Calculations on the reactant complex of the gas-phase protolysis WH2Cp2 + CH3C(O)OH → WH2(CH3C(O)O)Cp + CpH (in the singlet electronic state) with ωB97X-D3(BJ) yield a r_H–C (bond formed during the reaction) of 2.73 angstrom and a MBO(H–C) for the bond formed during the reaction of 0.00.

Calculations on the gas-phase protolysis MoHCp(CO)3 + HCOOH → MoH(HCOO)(CO)3 + CpH with ωB97X-D3(BJ) yield a newly formed H–C bond distance in product 2 of 1.11 angstrom and a Mayer bond order of the second product's new hydrogen–carbon bond of 0.92.

With ωB97X-D3(BJ), we obtain for the gas-phase protonolysis TS for Ta(CH3O)(CH3)2Cl2 + CH3OH → Ta(CH3O)2(CH3)Cl2 + CH4 (singlet reaction channel) an interatomic distance R(H-C) of the incipient bond of 1.45 angstrom and a Mayer bond order (MBO) of the H–C bond being formed of 0.37.

With ωB97X-D3(BJ), we obtain for the transition state of the gas-phase protolysis Rh(cod)Cp + HBr → Rh(cod)Br + CpH (singlet path; cod: 1,5-cyclooctadiene) an interatomic distance R(H-C) of the incipient bond of 1.28 angstrom and a Mayer bond order (MBO) of the H–C bond being formed of 0.53.

Calculations on the gas-phase protonolysis TS for Al(CH3)2Cl + PH3 → Al(CH3)(PH2)Cl + CH4 (singlet reaction channel) with ωB97X-D3(BJ) yield an interatomic distance R(H-C) of the incipient bond of 1.53 angstrom and a Mayer bond order (MBO) of the H–C bond being formed of 0.28.

With ωB97X-D3(BJ), we obtain for the reactant complex of the gas-phase reaction Ru(dmpd)2 + Si(OH)(NH2)3 → Ru(OSi(NH2)3)(dmpd) + Hdmpd (singlet; second reactant: a molecular model of a silanol on nitride; surface modeled: silicon nitride; Hdmpd: 2,4-dimethyl-1,3-pentadiene, dmpd: 2,4-dimethylpentadienyl) a r_H–C (bond formed during the reaction) of 2.31 angstrom and a MBO(H–C) for the bond formed during the reaction of 0.05.

With ωB97X-D3(BJ), we obtain for an intermediate of the gas-phase protolysis Co(EtCp)2 + HCl → Co(EtCp)Cl + EtCpH (doublet, whose only reacting bonds are the old Co-C and the new H-C; EtCpH: 1-ethylcyclopentadiene) a r_H–C (bond formed during the reaction) of 1.15 angstrom and a MBO(H–C) for the bond formed during the reaction of 0.76.

With ωB97X-D3(BJ), we obtain for the reactant complex of the gas-phase protolysis MoHCp(CO)3 + HCOOH → MoH(HCOO)(CO)3 + CpH (singlet) a r_H–C (bond formed during the reaction) of 3.05 angstrom and a MBO(H–C) for the bond formed during the reaction of 0.00.

With ωB97X-D3(BJ), we obtain for the transition state of the gas-phase protolysis TaH3Cp2 + N2H4 → TaH3(NH2NH)Cp + CpH (singlet reaction channel) an interatomic distance R(H-C) of the incipient bond of 1.31 angstrom and a Mayer bond order (MBO) of the H–C bond being formed of 0.59.

With ωB97X-D3(BJ), we obtain for the transition state of the gas-phase protolysis Ru(CH2CHCH2)2(cod) + HI → Ru(CH2CHCH2)(cod)I + CH3CHCH2 (singlet path, step 2 of 2; cod: 1,5-cyclooctadiene) a r_H–C (bond formed during the reaction) of 1.11 angstrom and a MBO(H–C) for the bond formed during the reaction of 0.87.

With ωB97X-D3(BJ), we obtain for the product complex of the gas-phase protolysis Ru(CH3)Cp(CO)2 + HCl → Ru(CH3)Cl(CO)2 + CpH (in the singlet electronic state) a r_H–C (bond formed during the reaction) of 1.10 angstrom and a MBO(H–C) for the bond formed during the reaction of 0.94.

With ωB97X-D3(BJ), we obtain for the gas-phase protonolysis TS for W(CH3)5(OH) + H2O → W(CH3)4(OH)2 + CH4 (singlet reaction channel) an interatomic distance R(H-C) of the incipient bond of 1.39 angstrom and a Mayer bond order (MBO) of the H–C bond being formed of 0.42.